Calculated properties

- rhombohedral ordered Al0.5Ga1.5O3 (space group R3, #146), (0001)-plane biaxial strain: +1%: DFT (PBEsol) effective mass of electrons 0.26 m0